First-principles data

With DFT-r2SCAN, we obtain for diffusion of the pair of substitutional Ag and a vacancy on Al sites along the coincidence interface of Al3Sc(111) with O-terminated α-quartz SiO2(0001) (matched at 3:4 surface cells, rotated by 30°, SiO2 strained by 1.7% and 1.7%) (remark: this method missed its lab check; an idealized interface; a lower structure may exist) a migration barrier (along [10-1]) of 2.06 eV, a migration barrier (along [-12-1]) of 2.06 eV, a migration barrier in the easiest direction minus the bulk's of 0.95 eV and a migration barrier in the easiest direction minus the bulk's, plus the segregation energy of -0.88 eV.

With DFT-HSE06, we obtain for a Si vacancy near the Si2N2O/Si(001) interface (5.0 Å into the Si from interface 2, at a site bonded to 4 Si) (remark: one site in one model; shallow levels aren't counted; a nearby site is lower; a lower state of another sort isn't counted) a stable charge with the Fermi level at the VBM of Si of 0.00 e and a stable charge with the Fermi level at the CBM of Si of -1 e.

With harmonic transition-state theory on r²SCAN+rVV10//rev-vdW-DF2, we obtain for the decomposition of *CH3OH to *CH3 and *OH on C6H6-modified Mo(110) (C6H6 coverage 1.7 nm⁻²) (1.75 nm² cell) (remark: the same calculation in rev-vdW-DF2 missed its lab check on clean surfaces' barriers; the program warned about an electronic state; any barrier to entering the layer is left out) a log10 of the reaction probability per collision from the gas (300 °C, if the layer doesn't block it) of -2.9.

Calculations on a Ga atom (bonded to 4 O at 1.82 to 1.88 Å) in amorphous In-Ga-Zn-O (In:Ga:Zn = 3:2:1) (defect-free, quenched sample 8) with r²SCAN with semicore states (remark: such values missed their lab check; a learned potential made the glass; the sign means little, as η is near 1) yield a quadrupole coupling C_Q of ⁷¹Ga of 16.4 MHz.

Calculations on a wurtzite-type Al0.67Sc0.33N(0001) capacitor with Ta-terminated TaN(111) electrodes at zero bias (8 cation planes thick, ordered alloy with zigzag chains of the rarer cation, rock-salt TaN strained to fit the film, abrupt single-domain model, polarized from bottom to top, with one N moved from the film's outermost layer into the electrode at the bottom interface, one per 55 Å², neutral cell) with RPBE on r²SCAN+rVV10 geometries (remark: not checked against measurements; the electrode is strained by up to 5.4%; an electrode reconstructed) yield an energy to move that N into the electrode of 1.56 eV.

Calculations on the band of the bend of OH bonded to Si (one mode per cell) at the reacting site after the step O-SiH3* + H2O → O-SiH2(OH)* + H2 (earlier: SiH3(NiPr2) binds at O-H and loses NiPr2 as HNiPr2) on amorphous InGaZnO4 with a surface OH density of 6.9 nm⁻² (1.2 nm² cell) with DFT-PBEsol (remark: such values missed their lab check in r2SCAN+rVV10; one small patch, and a learned potential made the glass; the product may have lower forms) yield a harmonic wavenumber of 1242 cm-1.

With harmonic transition-state theory on r²SCAN+rVV10//rev-vdW-DF2, we obtain for CH3CH2OH(ads) → CH3CH2O(ads) + H(ads) on Ru(0001) at a CH2CHCHCH2 precoverage of 2.0 nm⁻² (1.02 nm² cell) (remark: the same calculation in rev-vdW-DF2 missed its lab check on clean surfaces' barriers) a log10 of the forward rate constant in s⁻¹ (200 °C) of 8.9, a log10 of the forward rate constant in s⁻¹ (300 °C) of 9.6, a log10 of the forward rate constant in s⁻¹ (400 °C) of 10.1 and a log10 of the backward rate constant in s⁻¹ (300 °C, per site at unit coverages) of 2.3.

With DFT-HSE06, we obtain for an interface-adjacent As vacancy in the Al2O3/In0.5Ga0.5As(001) heterostructure with a cation-terminated In0.5Ga0.5As surface (4.9 Å into the In0.5Ga0.5As from interface 1, the upper cation-terminated (001) face of In0.5Ga0.5As against Al2O3, at a site bonded to 2 Ga + 2 In) (remark: one site in one model; this method missed its lab check) an isotropic Ga-69 hyperfine coupling of the atom with the most spin (charge state -2) of 839.5 MHz.

With r²SCAN with semicore states, we obtain for an O atom (bonded to 2 In and 1 Ga at 1.85 to 2.20 Å) in amorphous In-Ga-Zn-O (In:Ga:Zn = 10:1:1) (defect-free, quenched sample 7) (remark: such values missed their lab check; a learned potential made the glass) a quadrupole coupling C_Q of ¹⁷O of 5.26 MHz.

Calculations on the recoil ejection of HfF from the surface of monoclinic HfO2(-111), initially bare, with O replaced by 2 F at 3.1 per nm² (kick along the outward normal to the group HfF as a whole with ligands that it shared with its neighbours, which has 4 Hf-O, 2 Hf-F and 1 F-Hf bonds to the surface and whose Hf lies 1.78 Å below the highest atom, 1.31 nm² cell at 0 K, one trajectory after a recoil of 16.55 eV) with r²SCAN molecular dynamics (remark: may be off, as the trajectory didn't conserve energy well) yield a gain in potential energy (at 14.38 fs) of 2.07 eV, a gain in potential energy (at 26.82 fs) of 4.28 eV, a gain in potential energy (at 43.66 fs) of 6.87 eV, a gain in potential energy (at 63.08 fs) of 8.50 eV, a gain in potential energy (at 88.12 fs) of 8.98 eV and a gain in potential energy (at 116.91 fs) of 9.92 eV.

Calculations on Si–Si scission by aqueous NH4⁺/HF2⁻ in SiHF2-SiH3 (Si cluster model) (3 further explicit waters, etchant at 1 mol/L, its parts already together, an alternative to the lowest path found, associative path) with PBE0-D3(BJ)/SMD//B3LYP-D4 (remark: this method missed its lab check) yield a Gibbs energy barrier at 25 °C (largest rise from the reactants or any minimum reached first) of 70.7 kJ/mol.

Calculations on a Ca_Zr-Ta_Zr pair in monoclinic ZrO2 (in its lowest form at each charge) with DFT-r2SCAN (remark: the supercell may bias an open shell's anisotropy; not checked against measurements) yield a lowest principal value of the elastic dipole (positive if it expands the crystal) (charge -2, Fermi level at the valence band top) of 1.8 eV, a middle principal value of the elastic dipole (positive if it expands the crystal) (charge -2, Fermi level at the valence band top) of 4.0 eV and a highest principal value of the elastic dipole (positive if it expands the crystal) (charge -2, Fermi level at the valence band top) of 12.2 eV.

Calculations on an O atom (bonded to 2 In and 1 Ga; 2.65 Å from the defect) at an O vacancy holding one H (charge +1; as H on metal; the missing O was bonded to 2 In and 2 Ga; nearest metals Ga at 1.6 Å, In at 2.2 Å, In at 2.3 Å, Ga at 2.6 Å and Ga at 3.6 Å) in a-In-Ga-O (cation ratio In:Ga = 1:1) with DFT-r2SCAN (remark: not checked against measurements; a learned potential made the glass; without the cell's charged background, about 0.2 eV higher per unit of positive charge; with the core hole its sign may differ) yield an initial-state O 1s binding-energy shift (relative to its element's mean in the defect-free film) of -0.18 eV and an initial-state O 1s binding-energy shift (relative to the same atom without the defect) of 0.12 eV.

With LAK on r²SCAN geometries, we obtain for a Ga atom (bonded to 4 O; to 5 O without the defect; 2.40 Å from the defect) at an O vacancy (charge +2; the missing O was bonded to 3 In and 1 Ga; nearest metals In at 1.9 Å, In at 2.2 Å, Ga at 2.4 Å, In at 2.6 Å and In at 3.3 Å) in a-In-Ga-O (cation ratio In:Ga = 3:1) (remark: such values missed their lab check; a learned potential made the glass) a quadrupole coupling C_Q of ⁷¹Ga of 18.2 MHz.

With ωB97M-V/SMD//B3LYP-D4, we obtain for the attack of two HF on the Si–O bond of Si(NH2)(OH)2–OSiH3 (SiON cluster model) in water (3 further explicit waters, etchant at 1 mol/L, its parts already together, associative path) (remark: this method missed its lab check; probably overstates the barrier, as another protonated group would leave first) a gas-phase electronic part of the Gibbs energy barrier at 25 °C of 83.1 kJ/mol, a continuum solvation part of the Gibbs energy barrier at 25 °C of -32.9 kJ/mol, a zero-point part of the Gibbs energy barrier at 25 °C of -8.8 kJ/mol, a thermal enthalpy part of the Gibbs energy barrier at 25 °C of 0.7 kJ/mol and an entropic (-TΔS) part of the Gibbs energy barrier at 25 °C of -1.1 kJ/mol.

With DFT-r2SCAN, we obtain for the nearest metal to an H on metal at an O vacancy holding two H (charge 0) in amorphous Ga-Zn oxide (Ga:Zn = 2:1) (remark: such values missed their lab check; a learned potential made the glass) a size of the quadrupole coupling C_Q of ⁷¹Ga (mean over 15 sites where that is Ga) of 19.8 MHz, a size of the quadrupole coupling C_Q of ⁷¹Ga (lowest of 15 sites where that is Ga) of 7.3 MHz, a size of the quadrupole coupling C_Q of ⁷¹Ga (highest of 15 sites where that is Ga) of 34.5 MHz and a scatter (1σ) of the size of the quadrupole coupling C_Q of ⁷¹Ga (over 15 sites where that is Ga) of 6.8 MHz.